compound; space group; case; functional; remark; work function [eV]; measured
trigonal NiCoRu(11-20); P3m1; 6.4 Å film; vdW-DF-cx; -; 4.24; -
bcc molybdenum(001); -; 6.3 Å film; PBEsol; -; 3.96; work function = 4.53 eV (bcc, single crystal, (001) face)
TaMoS4; Cm; sheet, 1 layer; PBE+D3(BJ); -; 5.89; -
rhombohedral GeSb2Se4; R3m; two-dimensional (2D) nanosheet, 2 layers; rev-vdW-DF2; doubtful; 4.66; -
orthorhombic NiPdSi2(110); Pmm2; 9.1 Å film; r2SCAN+rVV10; -; 4.84; -
1T-TiSSe; -; two-dimensional (2D) nanosheet, 5 layers; r2SCAN+SOC; -; 5.59; -
orthorhombic ordered Ta0.5Nb0.5(010); Cmmm; 18.5 Å film; optB88-vdW; -; 5.01; -
ordered Sc0.5In0.5N; -; thin film exposing the (100) face, about 10 Å thick ({110} on the underlying cubic axes), with Al for the outermost Sc; PBEsol; -; 5.15; -
orthorhombic AlGaInSb3(100); Imm2; 6.6 Å film; PBEsol; doubtful; 4.64; -
PtNiGe2; Pmc21; (010) surface, 11.9 Å film; PBEsol; -; 4.77; -
AgSe; F-43m; (110) surface, 19.0 Å film; PW91; -; 5.83; -
rhombohedral PtCo(11-20); R-3m; 8.0 Å film; r2SCAN; -; 4.78; -
monoclinic MoNb(100); P2/m; 3.7 Å film; PBE; -; 3.78; -
orthorhombic PdPtSi2(100); Pmn21; 5.3 Å film; PBEsol; -; 4.75; -
Sn2CuAu; -; thin film exposing the (10-10) face, about 7 Å thick; RPBE+D3; -; 4.07; -
monoclinic ordered TiGe0.5Si1.5(001); P2/c; 8.6 Å film; PBE; -; 3.81; -
nickel sulphide; -; two-dimensional (2D) nanosheet; r2SCAN; -; 5.06; -
monoclinic As4P3I3; Cm; two-dimensional (2D) nanosheet, 2 layers; PBE+D3(BJ); doubtful; 4.75; -
ordered W0.5Mo0.5Te2; -; Sc(Mo) in a sheet, 1 in 6; r2SCAN; -; 4.77; -
Ag; Fm-3m; (001) surface, 10.1 Å film; PBEsol; -; 4.33; work function = 4.64 eV (fcc, single crystal, (001) face)
Ga3Ti; -; thin film exposing the (100) face, about 8 Å thick; r2SCAN; -; 4.47; -
elemental rhodium; -; thin film exposing the (311) face, about 11 Å thick, with Co for the outermost Rh; RPBE; -; 4.03; -
VSe2; -; sheet, under +1.6% of biaxial strain in its plane; LDA; -; 5.28; -
W2MoSi6; C2/m; (100) surface, 3.9 Å film; PBE; -; 4.49; -
orthorhombic Al2InMgSi2(100); Pmn21; 6.0 Å film; LDA; -; 4.28; -
tetragonal SnCuO2; P4mm; two-dimensional (2D) nanosheet, 4 layers; rev-vdW-DF2; doubtful; 5.44; -
rock-salt ZrN; Fm-3m; (001) surface, 13.7 Å film; rVV10; -; 2.59; ZrN (Fm-3m): work function = 3.9 eV
titanium(IV) carbide; -; thin film exposing the (001) face, about 9 Å thick, with Mo for the outermost Ti; PW91; -; 3.93; -
rhombohedral Cu4SrAs2(10-10); R-3m; 3.6 Å film; LDA; -; 3.76; -
tetragonal TlNi2S2(101); I4/mmm; 7.1 Å film; r2SCAN; -; 4.80; -
orthorhombic PdRuGe2(010); Pmn21; 11.6 Å film; HSE03; -; 4.83; -
HfZrSe2Te2; Pm; sheet, 1 layer; PBE; -; 4.66; -